DFT results

amorphous Ti35Si22N43, without spin, neighbours within 0.45 Å of the summed covalent radii / DFT (r2SCAN) (remark: a learned potential made the glass) / mean N-Si bond length: 1.75 Å / average Si-Si bond length, d_Si-Si: 2.43 Å / mean N-Ti bond length: 2.11 Å / mean Si-Ti bond length: 2.78 Å / average Ti-Ti bond length, d_Ti-Ti: 3.11 Å